La2HfZrN2O4 (C2) by r2SCAN+D3(BJ) => mean electronic relative permittivity 5.914, long-wavelength refractive index (mean over directions) 2.432
SnTaNbO6 (Cm), (001) biaxial strain, ε = -0.5% by Hartree-Fock (remark: doubtful: the cell isn't fully relaxed) => calculated band gap 10.29 eV
Ba2CrO4 (I4/mmm) by PBEsol => elastic constant C13 69.05 GPa, elastic constant C33 172.8 GPa, elastic constant C44 40.69 GPa, largest spin moment on one atom 1.675 μB, Poisson's ratio (Hill average) 0.308, longitudinal speed of sound in a polycrystal 5.303 km/s
Lu2SbO2 (I4/mmm) by MACE-MPA-0 (machine-learned potential) => shear modulus (Hill average) 38.89 GPa, Young's modulus (Hill average) 102.6 GPa, elastic constant C11 143.9 GPa, elastic constant C12 71.21 GPa, elastic constant C13 53.53 GPa, elastic constant C33 213.1 GPa
MnCu2SnTe3Se (Cm), on the lattice of MgCu2SnTe3Se by PBEsol => magnetic moment 0.57 μB per atom
CoAl (P6/mmm) by MACE-MPA-0 (machine-learned potential) => lowest optical phonon at the zone centre (negative if imaginary) 67.99 cm⁻¹
AlInO3 (P63/mmc) by HSE06 => lowest optical phonon at the zone centre (negative if imaginary) -158.8 cm⁻¹
Y3NiAl4 (Im-3m) by BEEF-vdW (remark: doubtful: the cell and its end members may not have kept one structure) => energy of mixing from YAl and NiAl in the Pm-3m structure 272.2 meV/atom